DFT results

compound & space group & theory & result \\
\hline
Ca$_{3}$Al$_{4}$Si$_{4}$ & Immm & r2SCAN & share of sunlight that a flat surface absorbs 34 %; plasmonic quality −ε1/ε2 at 300 nm 0.81; reflectance at 300 nm 64 %; transmittance of daylight through a film 10 nm thick 21 %; contrast of the reflectance between polarisations at 300 nm 12 points \\
CaPt$_{2}$B & P6$_{2}$22 & r2SCAN & share of sunlight that a flat surface absorbs 44 %; plasmonic quality −ε1/ε2 at 800 nm 0.00; reflectance at 800 nm 57 %; transmittance of daylight through a film 10 nm thick 25 %; contrast of the reflectance between polarisations at 800 nm 4 points \\
YMgSn & I4/mmm & r2SCAN & share of sunlight that a flat surface absorbs 51 %; plasmonic quality −ε1/ε2 at 555 nm 0.00; reflectance at 555 nm 47 %; transmittance of daylight through a film 10 nm thick 28 %; contrast of the reflectance between polarisations at 555 nm 1 points; ratio of the second-greatest to the greatest of the three principal plasma energies 1 \\
MgCdIn & P4mm & r2SCAN & share of sunlight that a flat surface absorbs 11 %; plasmonic quality −ε1/ε2 at 250 nm 5.28; reflectance at 250 nm 87 %; transmittance of daylight through a film 10 nm thick 17 %; contrast of the reflectance between polarisations at 250 nm 0 points \\
LuPt$_{2}$ & Fd$\bar{3}$m & r2SCAN & share of sunlight that a flat surface absorbs 42 %; plasmonic quality −ε1/ε2 at 633 nm 0.00; reflectance at 633 nm 47 %; transmittance of daylight through a film 10 nm thick 12 %; contrast of the reflectance between polarisations at 633 nm 0 points; ratio of the second-greatest to the greatest of the three principal plasma energies 1 \\
PbIn2Zr2S4 & P-3m1 & r²SCAN+rVV10 & share of sunlight that a flat surface absorbs 41 %; plasmonic quality −ε1/ε2 at 633 nm 0.19; reflectance at 633 nm 56 %; transmittance of daylight through a film 10 nm thick 46 %; contrast of the reflectance between polarisations at 633 nm 34 points \\
MgNiSi & Pnma & r2SCAN & share of sunlight that a flat surface absorbs 39 %; plasmonic quality −ε1/ε2 at 633 nm 0.44; reflectance at 633 nm 59 %; transmittance of daylight through a film 10 nm thick 35 %; contrast of the reflectance between polarisations at 633 nm 8 points; redness a* less yellowness b* -8 \\
NSr₃Tl & Pm3̄m & r2SCAN & share of sunlight that a flat surface absorbs 66 %; plasmonic quality −ε1/ε2 at 633 nm 0.00; reflectance at 633 nm 25 % \\
Ba$_{4}$PtCd$_{3}$ & Im$\bar{3}$m & r²SCAN+rVV10 & share of sunlight that a flat surface absorbs 43 %; plasmonic quality −ε1/ε2 at 800 nm 0.88 \\
BaRhSn$_{3}$ & I4mm & r2SCAN & share of sunlight that a flat surface absorbs 41 %; plasmonic quality −ε1/ε2 at 800 nm 0.59; reflectance at 800 nm 65 %; transmittance of daylight through a film 10 nm thick 29 %; contrast of the reflectance between polarisations at 800 nm 23 points \\
LiMgCd & Cmcm & r2SCAN & share of sunlight that a flat surface absorbs 31 %; plasmonic quality −ε1/ε2 at 350 nm 1.86; reflectance at 350 nm 77 %; transmittance of daylight through a film 10 nm thick 17 %; contrast of the reflectance between polarisations at 350 nm 8 points \\
CaPdGa & Pnma & r2SCAN & share of sunlight that a flat surface absorbs 35 %; plasmonic quality −ε1/ε2 at 633 nm 0.78; reflectance at 633 nm 65 %; transmittance of daylight through a film 10 nm thick 38 % \\
Y$_{2}$SbS & R$\bar{3}$m & r2SCAN & share of sunlight that a flat surface absorbs 59 %; plasmonic quality −ε1/ε2 at 633 nm 0.00; reflectance at 633 nm 29 %; transmittance of daylight through a film 10 nm thick 53 %; contrast of the reflectance between polarisations at 633 nm 3 points; ratio of the second-greatest to the greatest of the three principal plasma energies 1 \\
CaCu$_{2}$As$_{2}$ & I4/mmm & r2SCAN & share of sunlight that a flat surface absorbs 52 %; plasmonic quality −ε1/ε2 at 800 nm 0.34; reflectance at 800 nm 49 %; transmittance of daylight through a film 10 nm thick 47 %; contrast of the reflectance between polarisations at 800 nm 41 points; ratio of the second-greatest to the greatest of the three principal plasma energies 1 \\
NaMg$_{2}$AgP & P4/nmm & r²SCAN+rVV10 & share of sunlight that a flat surface absorbs 55 %; plasmonic quality −ε1/ε2 at 633 nm 0.00; reflectance at 633 nm 44 % \\
SrPd$_{2}$Si$_{2}$ & I4/mmm & r2SCAN & share of sunlight that a flat surface absorbs 36 %; plasmonic quality −ε1/ε2 at 800 nm 1.01; reflectance at 800 nm 70 %; transmittance of daylight through a film 10 nm thick 51 %; contrast of the reflectance between polarisations at 800 nm 12 points; ratio of the second-greatest to the greatest of the three principal plasma energies 0.94 \\
Sr$_{3}$In$_{2}$ & I4/mmm & r2SCAN & share of sunlight that a flat surface absorbs 35 %; plasmonic quality −ε1/ε2 at 555 nm 0.86; reflectance at 555 nm 58 %; transmittance of daylight through a film 10 nm thick 49 %; contrast of the reflectance between polarisations at 555 nm 13 points; ratio of the second-greatest to the greatest of the three principal plasma energies 1 \\
Al$_{6}$Si$_{4}$Sb & R$\bar{3}$c & r2SCAN & share of sunlight that a flat surface absorbs 18 %; plasmonic quality −ε1/ε2 at 350 nm 1.61; reflectance at 350 nm 79 %; transmittance of daylight through a film 10 nm thick 8 %; contrast of the reflectance between polarisations at 350 nm 3 points; ratio of the second-greatest to the greatest of the three principal plasma energies 0.99 \\
Sc$_{2}$Mo$_{3}$Ge$_{4}$ & Pnma & r2SCAN & share of sunlight that a flat surface absorbs 47 %; plasmonic quality −ε1/ε2 at 250 nm 0.00; reflectance at 250 nm 41 %; transmittance of daylight through a film 10 nm thick 19 %; contrast of the reflectance between polarisations at 250 nm 4 points; ratio of the second-greatest to the greatest of the three principal plasma energies 0.77 \\
HgMo$_{6}$S$_{8}$ & R$\bar{3}$ & r2SCAN & share of sunlight that a flat surface absorbs 58 %; plasmonic quality −ε1/ε2 at 633 nm 0.00; reflectance at 633 nm 46 %; transmittance of daylight through a film 10 nm thick 27 %; contrast of the reflectance between polarisations at 633 nm 8 points; ratio of the second-greatest to the greatest of the three principal plasma energies 0.98 \\
Zr$_{5}$CdP$_{4}$ & P$\bar{3}$m1 & r2SCAN & share of sunlight that a flat surface absorbs 41 %; plasmonic quality −ε1/ε2 at 532 nm 0.25; reflectance at 532 nm 54 %; transmittance of daylight through a film 10 nm thick 27 % \\
Y$_{2}$Pt$_{2}$Pb & P4/mbm & r2SCAN & share of sunlight that a flat surface absorbs 39 %; plasmonic quality −ε1/ε2 at 633 nm 0.00; reflectance at 633 nm 54 %; transmittance of daylight through a film 10 nm thick 21 % \\
BiPtS & P213 & r2SCAN & share of sunlight that a flat surface absorbs 51 %; transmittance of daylight through a film 200 nm thick 0.0 % \\
C16 Zr2Ni & I4/mcm & r2SCAN & share of sunlight that a flat surface absorbs 34 %; plasmonic quality −ε1/ε2 at 633 nm 0.48; reflectance at 633 nm 65 %; transmittance of daylight through a film 10 nm thick 22 %; contrast of the reflectance between polarisations at 633 nm 8 points; mean ε2 of the transitions between bands from 800 to 2500 nm 65.1 \\